PdTaTe4 in Cm, No. 8, -0.5% biaxial strain in the (100) plane
functional: rev-vdW-DF2
electronic density of states near the Fermi level (within about 0.2 eV): 0.553 states/eV per atom
E_strained − E_unstrained: 0.434 meV/atom
mean in-plane stress σ_∥ (positive = tensile): -0.507 GPa

Pd2Co7 in P-62m, No. 189
functional: MGGAC
electronic density of states near the Fermi level (within about 0.2 eV): 0.820 states/eV per atom
spin polarization ratio near the Fermi energy: -69.89 %
largest atomic spin magnetic moment: 2.001 μ_B

Co4IrZr in F-43m, No. 216, +1% uniaxial strain along [001]
functional: HISS
electronic density of states near the Fermi level (within about 0.2 eV): 0.243 states/eV per atom
spin polarization ratio near the Fermi energy: -50.27 %
largest atomic spin magnetic moment: 2.243 μ_B

NiCu4Pt2Rh in I4/mmm, No. 139, -0.5% biaxial strain in the (001) plane
functional: PBEsol
electronic density of states near the Fermi level (within about 0.2 eV): 1.396 states/eV per atom
E_strained − E_unstrained: 0.365 meV/atom
mean in-plane stress σ_∥ (positive = tensile): -0.876 GPa

W2Nb5 in R-3m, No. 166, on the lattice of V5W2
functional: PBEsol
electronic density of states near the Fermi level (within about 0.2 eV): 0.645 states/eV per atom
G_VRH: 133.5 GPa
isotropic Young's modulus in the Voigt–Reuss–Hill (VRH) scheme: 365.2 GPa
elastic modulus C11: 623.8 GPa
elastic modulus C12: 377.1 GPa
elastic modulus C13: 373.6 GPa

B19 PtMo
functional: mBEEF
electronic density of states near the Fermi level (within about 0.2 eV): 0.620 states/eV per atom
Fermi-surface average of v_F: 4.122 10⁵ m/s

AlCu3Ni in I4mm, No. 107, at 7.5 GPa
functional: SG4
electronic density of states near the Fermi level (within about 0.2 eV): 0.422 states/eV per atom

In3P2Sb in I4/mmm, No. 139, at 2 GPa
functional: r2SCAN-L
electronic density of states near the Fermi level (within about 0.2 eV): 0.514 states/eV per atom

BiNiPbF in P4/nmm, No. 129, +1.5% uniaxial strain along [001], other dimensions held
functional: r2SCAN
remark: doubtful: the k-mesh, or the interpolation on it, may be too coarse
electronic density of states near the Fermi level (within about 0.2 eV): 0.600 states/eV per atom

SnAuCu2 in P4/mmm, No. 123
functional: LAK
electronic density of states near the Fermi level (within about 0.2 eV): 0.277 states/eV per atom

PtAgRu6 in P4/mmm
functional: r2SCAN
electronic density of states near the Fermi level (within about 0.2 eV): 1.251 states/eV per atom

CrIr2 in Cm
functional: LDA
electronic density of states near the Fermi level (within about 0.2 eV): 0.818 states/eV per atom

PbGe7 in P-4m2, No. 115
functional: AM05
electronic density of states near the Fermi level (within about 0.2 eV): 0.087 states/eV per atom

PdNiCo2 in P4/nmm, No. 129, on the lattice of Co2PtPd
functional: LDA
electronic density of states near the Fermi level (within about 0.2 eV): 1.227 states/eV per atom
spin polarization ratio near the Fermi energy: -69.29 %
largest atomic spin magnetic moment: 1.874 μ_B
local orbital moment on the most magnetic species: 0.096 μ_B

Ti2W3Ta3 in Immm, No. 71, at 8 GPa
functional: PBEsol
electronic density of states near the Fermi level (within about 0.2 eV): 1.046 states/eV per atom

Cr3V5 in P4/mmm, No. 123, +2% uniaxial strain along [110], other dimensions held
functional: LDA
electronic density of states near the Fermi level (within about 0.2 eV): 1.178 states/eV per atom

W2NbGe2Si4 in Fmm2, No. 42
functional: r2SCAN
electronic density of states near the Fermi level (within about 0.2 eV): 0.270 states/eV per atom

NiPdScMg in F-43m, No. 216
functional: PBEsol
electronic density of states near the Fermi level (within about 0.2 eV): 0.639 states/eV per atom
Fermi-surface average of v_F: 5.462 10⁵ m/s
G_VRH: 35.03 GPa
isotropic Young's modulus in the Voigt–Reuss–Hill (VRH) scheme: 95.10 GPa
elastic modulus C11: 135.8 GPa
elastic modulus C12: 99.10 GPa

NiFe7 in Pmmm, No. 47
functional: HSE06
electronic density of states near the Fermi level (within about 0.2 eV): 0.365 states/eV per atom
spin polarization ratio near the Fermi energy: -34.34 %
largest atomic spin magnetic moment: 3.215 μ_B

TiNb2Ru4Al in R-3m
functional: r2SCAN
electronic density of states near the Fermi level (within about 0.2 eV): 0.359 states/eV per atom

Mg3Lu4Al in P4/mmm, +1.2% biaxial strain in the (001) plane
functional: HSE06
electronic density of states near the Fermi level (within about 0.2 eV): 0.568 states/eV per atom
E_strained − E_unstrained: 1.461 meV/atom
mean in-plane stress σ_∥ (positive = tensile): 0.769 GPa

LuMnOTe2 in C2/m
functional: PBEsol
electronic density of states near the Fermi level (within about 0.2 eV): 0.361 states/eV per atom
largest atomic spin magnetic moment: 3.944 μ_B

WVZr in Imma, No. 74, +2.4% uniaxial strain along [001], other dimensions held
functional: PBEsol
electronic density of states near the Fermi level (within about 0.2 eV): 1.214 states/eV per atom
E_strained − E_unstrained: 7.090 meV/atom
axial stress under uniaxial loading (tensile positive): 5.606 GPa

CoIrRu in P3m1, No. 156, at 8 GPa
functional: PBEsol
electronic density of states near the Fermi level (within about 0.2 eV): 1.049 states/eV per atom
spin polarization ratio near the Fermi energy: 2.24 %
largest atomic spin magnetic moment: 1.438 μ_B
local orbital moment on the most magnetic species: 0.079 μ_B